Calculated properties

PET-OMat-S (machine-learned potential) gives InAl2 (I4/mmm) (at 4 GPa) a lowest zone-centre optic mode frequency (negative when imaginary) of 44.24 1/cm.
PET-OMat-S (machine-learned potential) gives Cr3TaCN3 (P3m1) a lowest zone-centre optic mode frequency (negative when imaginary) of 129.6 1/cm.
PBE+D3 gives cubic gallium phosphide (+2% uniaxial deformation along [110]) a lowest zone-centre optic mode frequency (negative when imaginary) of 342.1 1/cm.
DFT (PBE) gives Ba2YNbO6 (Fm-3m) a lowest zone-centre optic mode frequency (negative when imaginary) of -87.73 1/cm, an average high-frequency dielectric constant of 4.801, a zero-frequency electronic refractive index (directional average) of 2.191 and a signed birefringence (n_ε − n_ω) of 0.000.